DFT results

Crystal & Case & Method & Remark & Initial-state contribution to the Ga 1s binding energy shift from the average over Ga atoms in the defect-free film [eV] & Initial-state gallium 1s core-electron binding energy minus that of the same atom without the defect [eV] \\
\hline
amorphous InGaZnO$_4$ & Ga atom (bonded to 4 O; 2.81 Å from the defect) at interstitial H (charge -1; as a hydroxyl; nearest metals Zn at 2.6 Å, Ga at 2.7 Å, In at 2.7 Å, Zn at 2.8 Å and Ga at 2.8 Å) & r²SCAN & not checked against measurements; a learned potential made the glass; metals trap two of the electrons, and in HSE06 such forms are almost never as stable as charge +1; without the cell's charged background, about 0.2 eV higher per unit of positive charge; with the core hole its sign may differ & -0.10 & -0.21 \\